First-principles data

TASK run on O vacancy near where SiO₂ meets the (112̄0) face of 4H-SiC, 0.6 Å into the amorphous SiO2 from interface 1, at a site bonded to 2 Si (remark: one site in one model; the same calculation in HSE06 missed its lab check) finished: spacing of the (q/q−1) and (q+1/q) charge transition levels, U_eff = ε(q/q−1) − ε(q+1/q), at q = +1 = 0.26 eV